Calculated properties

Compound	Space group	Case	Theory	Remark	Result
amorphous Si3N4 with 4.3 NH2 and 4.3 NH per nm², carrying the product of RuO4 → RuO4* (with new covalent bonds)	-	H2 adsorbed, in-plane cell area 1.16 nm², pressure of the gas 10 Pa	transition-state theory on r2SCAN+rVV10	not checked against measurements; one patch of a glass that a learned potential made; the precursor's own reaction is doubtful; the slab has a lower form	lg θ_eq for molecular adsorption at 250 °C, with no reactions considered -7.7
gaseous MoO2Cl(OEt)	-	name: chloro(ethoxo)dioxomolybdenum	PBE0-D3(BJ)//ωB97X-D3(BJ)	not checked against measurements	VIE 11.00 eV; vertical electron affinity (VEA) 0.97 eV; adiabatic electron affinity EA_ad 1.90 eV; E(neutral) − E(anion) at the anion's equilibrium geometry 2.65 eV
Hf in place of Nb at the 180° domain wall on (11-20) in R3c LiNbO3	-	the Y wall, charge -1, defect at (0.5, 0.5, 0.5) of the non-polar parent's rhombohedral cell, one defect per 82 Å² of wall	LDA on r2SCAN+rVV10 geometries	not checked against measurements; uncorrected for its images' field, which can attract the wall	activation energy for the domain wall to step through the defect (easier direction) 0.127 eV; E_b (wall step through the defect, harder direction) 0.128 eV; E_a for domain-wall motion past the defect (overall, easy direction) 0.229 eV; overall energy barrier for the domain wall to pass the defect, harder direction 0.233 eV
MoSi2	I4/mmm, tetragonal	suspended (101)-oriented film, 1.78 nm in thickness,, 18-atomic-layer slab, both surfaces Si-terminated, unrelaxed spacing of 0.99 Å to the subsurface Mo layer, T = 300 K, transport along [1-1-1]	PBEsol on rescaled r2SCAN geometries	not checked against measurements	ballistic electrical conductance per unit transverse length 7.08 G₀/nm; Sharvin conductance per unit area 0.309 ×10¹⁵ S/m²; per-area ballistic conductance ratio (G/A)/(G/A)_bulk 1.99; fraction of bulk conductivity at the same constant scattering time 1.09
4H-SiC	-	O_C–v_C, minimum-energy geometry along the jump path	DFT (r2SCAN)	a rival form or path lies close; not checked against measurements	relaxation volume in charge state +2 with the Fermi level at the valence band maximum -1.6 Å3; relaxation volume for q = +2, E_F at the CBM -0.9 Å3
P42/nmc tetragonal modification of ZrO2	-	film constrained in plane to the (011) net of the polar phase, biaxially strained by -3%, in its own energetically favored orientation	r2SCAN+rVV10	-	Zr effective coordination number 6.5; average bond length l_av of Zr 2.140 Å; O effective coordination number 3.2; average bond length l_av of O 2.140 Å
gas-phase conversion of Al(C2H5)3 to Al(C2H5)2Cl via protonolysis by HCl with release of C2H6	-	-	transition-state theory with Eckart tunneling on PW6B95-D3(BJ)//ωB97X-D3(BJ)	the same calculation in ωB97M-V missed its lab check on rates; overstated, as the saddle lies below the reactants	log10 of the bimolecular rate constant in cm³/(molecule·s) at 100 °C (high-pressure limit) -12.2; log10 of the bimolecular rate constant in cm³/(molecule·s) at 200 °C (high-pressure limit) -12.4; log10 of the bimolecular rate constant in cm³/(molecule·s) at 300 °C (high-pressure limit) -12.5; log10 of the bimolecular rate constant in cm³/(molecule·s) at 400 °C (high-pressure limit) -12.5
the (30-35) twin boundary in WC-type MoP	-	-	LAK + Landauer transport	the same calculation in r2SCAN missed its lab check on pure metals' clean boundaries	area-specific resistance 1.82 fΩ m²; electron reflection coefficient R (mean) 56.0 %; area-normalised Landauer conductance, G/A 0.3077 ×10¹⁵ S/m²
an O vacancy with 2 N in place of 2 O beside it near the interface of amorphous Al2O3 on amorphous In3GaZn2O8	-	0.4 Å into the amorphous Al2O3 from interface 1	HISS	one site in one model; a lower structure may be missing; not checked against measurements	reaction energy of passivation referenced to N2 and O2 molecules (exothermic < 0), Fermi level at amorphous In3GaZn2O8 mid-gap 9.91 eV
rutile TiO2 supercell (8 formula units) containing 1 oxygen vacancy and 2 Y substituting for Ti	-	most stable configuration found, (001)-oriented film, -2% in-plane biaxial strain, Imm2 symmetry	r2SCAN+rVV10	not checked against measurements	mean distance between titanium and its coordinating neighbours 1.892 Å; length of the shortest bond to any titanium atom 1.764 Å; effective coordination number (ECoN) of Ti 4.8; Δr_max(Ti) from the ideal site 0.42 Å; mean distance between yttrium and its coordinating neighbours 2.228 Å; length of the shortest bond to any yttrium atom 2.205 Å
uncovered (-111) face of HfO2 in the monoclinic phase	-	one impact of a neutral 25 eV H atom, normal incidence, impact parameters 0.80 Å to O (1.2 Å deep) and 1.59 Å to Hf (1.2 Å deep), slab at 0 K, depth measured from the topmost host atom, positive inward	r2SCAN molecular dynamics	one trajectory, not a mean	projectile–nearest-atom separation at 31.6 fs 3.35 Å
gas-phase reaction B(nBu)Cl2 → BHCl2 + C4H8	-	C4H8: 1-butene	ωB97M-V//PBE0-D3(BJ) in PySCF	this method missed its lab check	ΔH^‡(298 K), single step 151.7 kJ/mol
pair of neutral B and Hg atoms in vacuum	-	lowest-lying state found, central collision (b = 0), energy in the centre-of-mass frame	scalar-relativistic PBE0	not checked against measurements	r_min at 1 eV 1.763 Å; r_min at 3 eV 1.597 Å; r_min at 10 eV 1.358 Å; r_min at 30 eV 1.115 Å; r_min at 100 eV 0.856 Å; r_min at 300 eV 0.643 Å
reaction ZnCl2(OH2)(g) + e⁻ → ZnCl2(g) + H2O⁺(g) + 2e⁻	-	-	ωB97M-V//ωB97X-D3(BJ)	not checked against measurements	0 K thermochemical limit for the reaction 13.02 eV
gaseous Mg(dmap)2	-	dmap: 1-dimethylamino-2-propoxo	PBE0-D3(BJ)	-	coordination bond length Mg-O, central atom to ligand 1.879 Å; coordination bond length Mg-N, central atom to ligand 2.172 Å; central Mg atomic charge from intrinsic atomic orbitals 1.64 e; net Bader charge on the Mg center 1.73 e
Mo3Si	Pm-3n, cubic	F_i, P_HF = P_H2 = 1 bar, solid solution only, compounds not considered	r2SCAN+rVV10 on rescaled r2SCAN geometries	not checked against measurements	log₁₀ solubility of F (F/host atomic ratio) at 100 °C -67.6; log₁₀ solubility of F (F/host atomic ratio) at 400 °C -39.4; log₁₀ solubility of F (F/host atomic ratio) at 800 °C -26.1
Si2H6 adsorbed on Ge(100)-(2×1), with one Cl on each dimer atom	-	coverage 0.78 per nm², reacted: split into SiH3Cl (with Cl from the surface, unbound) and SiH3 (on Ge), 1 Si-Si bond opened	HSE06-D3//r2SCAN+rVV10	not checked against measurements; other products may be lower	adsorption energy of the reacted state relative to the gas-phase molecule (negative if exothermic) -1.10 eV
loss of one Br atom from adsorbed MoOBr to the Mo(111) surface, leaving MoO* and Br*	-	-	harmonic transition-state theory on r2SCAN+rVV10//rev-vdW-DF2	the same calculation in rev-vdW-DF2 missed its lab check on barriers	log10 of the rate constant of the forward reaction in s⁻¹ at 200 °C 9.1; log10 of the rate constant of the forward reaction in s⁻¹ at 300 °C 9.8; log10 of the rate constant of the forward reaction in s⁻¹ at 400 °C 10.3; log10 of the reverse rate coefficient in s⁻¹ per surface site at 300 °C, for unit coverages of the reacting species 8.6
2H-WSe2	-	Ti_i, using elemental reference phases for the atomic chemical potentials	hybrid DFT (HSE06)	a lower state may be missing; a hybrid suits this metal reservoir poorly; not checked against measurements	formation energy with the Fermi level at midgap 1.59 eV; preferred defect charge q with the electron chemical potential at mid-gap 2 e; defect formation energy of the +2 charge state for E_F at the valence band edge 0.08 eV; defect formation energy of the +1 charge state for E_F at the valence band edge 1.16 eV; defect formation energy of the 0 charge state for E_F at the valence band edge 2.61 eV
low-density a-InGaZnO4 (ρ = 5.24 g/cm³)	-	O vacancy (charge +1; the missing O was bonded to 2 In and 1 Ga; nearest metals In at 1.9 Å, In at 2.0 Å, Ga at 2.1 Å, Ga at 2.9 Å and In at 3.5 Å)	HSE06 on r2SCAN geometries	not checked against measurements; a learned potential made the glass; this form is never the stable one in HSE06	standard deviation of the full EPR spectrum due to In, Ga and H hyperfine splittings 289.4 mT; standard deviation of the complete electron paramagnetic resonance line shape from hyperfine coupling to all indium, gallium and hydrogen nuclei but the single largest contributor 114.6 mT; PR_spin (fraction of cell, ≈170 atoms) 0.049
amorphous In-Ga-Zn-O (In:Ga:Zn = 1:3:6)	-	Ga atom (bonded to 4 O at 1.83 to 1.89 Å), sample 2, generated by quenching, no defect introduced	r2SCAN with semicore states	such values missed their lab check; a learned potential made the glass	⁷¹Ga C_Q 13.6 MHz
wurtzite AlN with Ca on 8.33% of the cation sites and Si on 8.33% of the cation sites	-	(0001) film at +2% biaxial strain, one quasi-random Al40Ca4Si4N48 cell, single domain	DFT (PBEsol)	not checked against measurements	C11 302 GPa; C12 106 GPa; C13 107 GPa; C33 260 GPa; C44 104 GPa
the reaction CH3C(CH2)CH3* → CH3C(CH2)CH2* + H* on N/Ti-terminated TiN(100)	-	-	RPBE//rev-vdW-DF2	-	apparent activation energy relative to the gas-phase reactant 1.64 eV
amorphous In-Ga-Zn-O (In:Ga:Zn = 10:1:1)	-	In atom (bonded to 4 O; to 5 O without the defect; 3.94 Å from the defect) at an O vacancy holding one H (charge -1; as H on metal; the missing O was bonded to 3 In; nearest metals In at 2.1 Å, In at 2.1 Å, In at 3.1 Å, In at 3.6 Å and Ga at 3.7 Å)	HSE06 on r2SCAN geometries	such values missed their lab check, which had only other elements; a learned potential made the glass; it may ionize in a larger cell; metals trap two of the electrons, and in HSE06 such forms are almost never as stable as charge +1; includes a lasting rearrangement of the glass	C_Q(¹¹⁵In) -178 MHz
anti-aligned bilayer ZrSe2 under interlayer sliding (initial stacking AbC AcB, final stacking AbC BaC)	-	+4% in-plane biaxial strain, sites labeled bottom to top, uppercase for anions and lowercase for cations	r2SCAN+rVV10	not checked against measurements	in-plane lattice constant held at that of the equally strained single layer 3.943 Å; electrostatic potential step change (top − bottom, in vacuum) -57.6 mV; out-of-plane 2D switchable polarisation (magnitude of ΔP_z/2) 0.255 pC/m; binding energy per area between adjacent layers 15.09 meV Å⁻²; energy barrier for interlayer sliding 14.18 meV per unit cell; sliding energy barrier per unit area 1.053 meV Å⁻²
otherwise unpassivated GaN(10-10) surface	-	reaction Cl* + H* → HCl(g) (recombinative desorption) at two top atoms that surface each other across a trough (Ga-Cl and N-H), 1.32 nm² surface cell	r2SCAN+rVV10	not checked against measurements	overall reaction energy, products separated 2.87 eV
aqueous conversion of [CoCl6]³⁻ (octahedral, singlet) to [CoCl6]³⁻ (octahedral, quintet)	-	-	ωB97M-V/SMD//B3LYP-D4 with no outer waters	not checked against measurements; a closed shell was kept, though an open one is lower	change in standard Gibbs free energy at 25 °C 2.1 kJ/mol
overlayer of SiH on Si-terminated C54-phase TiSi2(111)	-	surface cell area 1.36 nm²	rev-vdW-DF2	not checked against measurements	average formation energy per adsorbate at a coverage of 0.7 nm⁻², relative to gas-phase SiH4 and H2 -0.17 eV
gas-phase dissociation HiPr-fmd⁺ → CH3CHNCHNHCH(CH3)2 + CH3⁺	-	parent molecule: N,N'-diisopropylformamidine	ωB97M-V//ωB97X-D3(BJ)	not checked against measurements	dissociation energy D_0 5.13 eV
SiH3(NMe2) adsorbed on bare NiSi(010), in the setting Pnma, whose b is the shortest axis	-	coverage 0.89 per nm², intact	r2SCAN+rVV10	the thin slab distorts; the surface is metastable, as it has a lower form	shortest bond from adsorbate Si to surface Ni 2.21 Å; shortest bond from adsorbate N to surface Si 1.95 Å; shortest bond from adsorbate H to surface Ni 1.59 Å; largest Si-H bond length change upon adsorption 0.223 Å; largest Si-N bond length change upon adsorption 0.156 Å; largest C-N bond length change upon adsorption 0.035 Å
Si-terminated fluorite CoSi2(111) / 3 atomic planes of Ta-terminated rock-salt TaN(111) / Si-terminated fluorite CoSi2(111) junction	-	stacking sequence from the bottom, 9:13:9 surface-cell match, coherency strain at most 0.4%, relative azimuthal rotation of close-packed rows between neighbours 14° then 14°, untwinned leads of identical orientation	DFT (r2SCAN)	an idealized interface	perpendicular distance from the topmost atomic plane of TaN to the first atomic plane of the CoSi2 above 2.01 Å; minimum N-Si distance at the interface between the TaN and the upper CoSi2 3.34 Å; minimum N-Co distance at the interface between the TaN and the upper CoSi2 3.29 Å; minimum Ta-Si distance at the interface between the TaN and the upper CoSi2 2.43 Å; minimum Ta-Co distance at the interface between the TaN and the upper CoSi2 2.68 Å
HCOOH* → COOH* + H* on EtCp-precovered Ru(0001) (1.3 EtCp/nm²)	-	surface cell area 1.59 nm²	RPBE//rev-vdW-DF2	not checked against measurements	ΔE_r (each adsorbed species calculated separately) -0.47 eV